Simulation summary

ordered Sc$_{2}$Se$_{1.5}$Te$_{1.5}$ (R-3m), +1.5% (0001) biaxial strain
functional: r2SCAN+D3(BJ)
m$_{h}$* (harmonic average over directions): 0.348 m₀
strain energy per atom: 3.750 meV/atom
mean biaxial stress (tension positive): 1.534 GPa

2H-YCuO2 (P63/mmc), +1.2% biaxial strain in the (10-10) plane
functional: LDA
remark: doubtful
m$_{h}$* (harmonic average over directions): 1.635 m₀

delafossite silver indium oxide (R-3m)
functional: r²SCAN
remark: doubtful
m$_{h}$* (harmonic average over directions): 1.196 m₀

HfCe$_{2}$O$_{6}$ (P-3m1), -1% strain applied along the [0001] axis
functional: LAK
m$_{h}$* (harmonic average over directions): 1.923 m₀
strain energy per atom: 0.789 meV/atom
uniaxial stress (+ tensile, − compressive): -1.677 GPa

OsAsP (P2/m)
functional: PBEsol
m$_{h}$* (harmonic average over directions): 0.303 m₀

Ga$_{2}$LiPSe$_{2}$ (I-4m2)
functional: PBEsol
m$_{h}$* (harmonic average over directions): 0.381 m₀
G$_{H}$: 23.04 GPa
aggregate Young's modulus Y (VRH): 59.93 GPa
C11: 110.0 GPa
C12: 16.39 GPa

Bi$_{2}$Sr$_{3}$O$_{4}$Te$_{2}$ (R-3m)
functional: r2SCAN+D3(BJ)
m$_{h}$* (harmonic average over directions): 0.256 m₀
G$_{H}$: 20.95 GPa
aggregate Young's modulus Y (VRH): 55.14 GPa
C11: 107.2 GPa
C12: 55.62 GPa

ordered W$_{0.5}$Mo$_{0.5}$O$_{3}$ (R3m)
functional: PBEsol
remark: doubtful
m$_{h}$* (harmonic average over directions): 1.713 m₀

Sr2CaNP (Imma), on the lattice of Sr2CaNAs
functional: r²SCAN
m$_{h}$* (harmonic average over directions): 0.383 m₀

chlorogermane (Cmc2$_{1}$)
functional: LDA
remark: doubtful
m$_{h}$* (harmonic average over directions): 1.536 m₀

ordered AlP$_{0.5}$As$_{0.5}$ (P-4m2)
functional: PBEsol
m$_{h}$* (harmonic average over directions): 0.299 m₀

ordered Ba$_{0.5}$Sr$_{0.5}$WO$_{4}$ (I-4)
functional: r²SCAN
m$_{h}$* (harmonic average over directions): 2.702 m₀

tin(IV) bromide (C2/c), at 8 gigapascals
functional: rVV10
m$_{h}$* (harmonic average over directions): 0.481 m₀

Zn$_{2}$Mg$_{2}$PbSeTe$_{4}$ (Cm), constrained to the HgMg$_{2}$Zn$_{2}$SeTe$_{4}$ lattice
functional: r²SCAN
m$_{h}$* (harmonic average over directions): 0.396 m₀

ferrous pyrophosphate (C2/m), +0.5% strain applied along the [010] axis
functional: PBEsol
remark: doubtful: the gap is so narrow that the bands may be inverted
m$_{h}$* (harmonic average over directions): 5.200 m₀

ordered MgSn$_{0.5}$Si$_{0.5}$As$_{2}$ (I-4), -2% (100) biaxial strain
functional: GLLB-SC
m$_{h}$* (harmonic average over directions): 0.296 m₀